{"formula": "orthorhombic RuGe3O8", "sg": "Immm", "xc": "SevenNet-l3i5 (machine-learned potential)", "enthalpy of formation [eV per atom]": -1.40}
{"formula": "monoclinic KBrCl6", "sg": "C2/m", "xc": "GGA-PBEsol", "remark": "doubtful: it relaxed to a cell whose proportions differ from the given one's by over 8%", "enthalpy of formation [eV per atom]": -0.61}
{"formula": "Ir2BC", "sg": "P-6m2", "xc": "HSE", "remark": "doubtful: it includes the strain energy of another functional's geometry", "enthalpy of formation [eV per atom]": 0.50}
{"formula": "cubic Na6Bi2SC4O16", "sg": "Fd-3", "xc": "TM", "remark": "doubtful: it includes the strain energy of another functional's geometry", "enthalpy of formation [eV per atom]": -1.56}
{"formula": "cubic NiAlGe", "sg": "F-43m", "xc": "r²SCAN", "enthalpy of formation [eV per atom]": -0.43}
{"formula": "tetragonal Ti2NbSn", "sg": "P4_2/mmc", "xc": "r²SCAN", "enthalpy of formation [eV per atom]": -0.29}
{"formula": "CrP2Se6", "sg": "R3", "xc": "r2SCAN+rVV10", "enthalpy of formation [eV per atom]": -0.28}
{"formula": "orthorhombic GdCoPbSi2", "sg": "Ama2", "xc": "r²SCAN", "remark": "doubtful: it includes the strain energy of another functional's geometry", "enthalpy of formation [eV per atom]": -0.28}
{"formula": "rhombohedral Pb2Ge3", "sg": "R3m", "xc": "r²SCAN", "enthalpy of formation [eV per atom]": 0.21}
{"formula": "orthorhombic Hf2ZrTi3Ge2Si", "sg": "Amm2", "xc": "r²SCAN", "enthalpy of formation [eV per atom]": -0.81}
{"formula": "rhombohedral SrZrPI", "sg": "R3m", "xc": "r²SCAN", "enthalpy of formation [eV per atom]": -1.25}
{"formula": "tetragonal AuAlOSe", "sg": "P4/nmm", "xc": "rev-vdW-DF2", "enthalpy of formation [eV per atom]": -0.98}
{"formula": "orthorhombic Nb2S5", "sg": "Pnma", "xc": "GGA-PBEsol", "enthalpy of formation [eV per atom]": -0.74}
{"formula": "orthorhombic CuAgNi2Al2", "sg": "Amm2", "xc": "MACE-MPA-0 (machine-learned potential)", "remark": "doubtful: it relaxed to a cell whose proportions differ from the given one's by over 8%", "enthalpy of formation [eV per atom]": -0.28}
{"formula": "tetragonal Ti5Co4Al", "sg": "P4/mmm", "xc": "r²SCAN", "remark": "doubtful: it includes the strain energy of another functional's geometry", "enthalpy of formation [eV per atom]": -0.38}
{"formula": "trigonal Ti2Nb3MoC4", "sg": "P3m1", "xc": "HSE", "remark": "doubtful: it includes the strain energy of another functional's geometry", "enthalpy of formation [eV per atom]": -0.44}
{"formula": "triclinic La4CoNi3O10", "sg": "P-1", "xc": "GGA-PBEsol", "enthalpy of formation [eV per atom]": -2.26}
{"formula": "hexagonal ordered Ga0.5Al0.5Sb", "sg": "P6_3mc", "xc": "TPSS", "remark": "doubtful: it includes the strain energy of another functional's geometry", "enthalpy of formation [eV per atom]": 0.09}
{"formula": "rhombohedral CdHfO3", "sg": "R-3", "xc": "MACE-MPA-0 (machine-learned potential)", "enthalpy of formation [eV per atom]": -2.68}
{"formula": "monoclinic MnGeSe4", "sg": "C2/m", "xc": "HSE", "remark": "doubtful: it includes the strain energy of another functional's geometry", "enthalpy of formation [eV per atom]": -0.32}
{"formula": "tetragonal LaNb2Si2C", "sg": "P4/mmm", "xc": "HSE", "remark": "doubtful: it includes the strain energy of another functional's geometry", "enthalpy of formation [eV per atom]": -0.71}
{"formula": "monoclinic Sn3TaTeSe7", "sg": "Pm", "xc": "rVV10", "enthalpy of formation [eV per atom]": -0.35}
{"formula": "orthorhombic Pb3SnHg2Te6", "sg": "Cmmm", "xc": "r²SCAN", "enthalpy of formation [eV per atom]": -0.29}
{"formula": "trigonal Sn3SeTe2", "sg": "P-3m1", "xc": "r²SCAN", "remark": "doubtful: it includes the strain energy of another functional's geometry", "enthalpy of formation [eV per atom]": -0.30}
{"formula": "orthorhombic SrRh2SiGe", "sg": "Fmm2", "case": "chemically ordered, Fmm2", "xc": "GGA-PBEsol", "enthalpy of formation [eV per atom]": -0.89}
{"formula": "hexagonal ZrPd2Al", "sg": "P6_3/mmc", "xc": "MS-B86bl", "remark": "doubtful: it includes the strain energy of another functional's geometry", "enthalpy of formation [eV per atom]": -0.91}
{"formula": "TiV3In2Ge2", "sg": "P3m1", "xc": "GGA-PBEsol", "enthalpy of formation [eV per atom]": 0.07}
{"formula": "Sc4Pt3Zn", "sg": "P4/mmm", "xc": "optB88-vdW", "enthalpy of formation [eV per atom]": -1.12}
{"formula": "tetragonal Zr3Fe2Cu", "sg": "P4/mmm", "xc": "DFT-LDA", "remark": "doubtful: it includes the strain energy of another functional's geometry", "enthalpy of formation [eV per atom]": -0.22}
{"formula": "Y5Ti3N8", "sg": "R-3m", "case": "C2/m order with 50% unlike pairs", "xc": "DFT-LDA", "remark": "doubtful: it includes the strain energy of another functional's geometry", "enthalpy of formation [eV per atom]": -1.99}
{"formula": "orthorhombic TlAuSe", "sg": "Cmcm", "xc": "r²SCAN", "enthalpy of formation [eV per atom]": -0.30}
{"formula": "monoclinic Nb2ZrSe6", "sg": "C2/m", "xc": "rev-vdW-DF2", "remark": "doubtful: it includes the strain energy of another functional's geometry", "enthalpy of formation [eV per atom]": -1.00}